{"compound": "threefold-coordinated Si with two O and one Si neighbours and an unpaired dangling bond, near the SiO2/Si(001) interface (model 2)", "system": "0.9 Å into the amorphous SiO2 from interface 1, total charge 0, reaction: Si• + H2O → Si-OH + H", "method": "HSE06 + transition-state theory with a kT/h prefactor", "remark": "one path at one site in one model; the bonds that change differ from those named; not checked against measurements", "log10 of the zero-point-corrected reverse rate per second (at 125 °C)": 4.5, "log10 of the zero-point-corrected reverse rate per second (at 400 °C)": 8.2}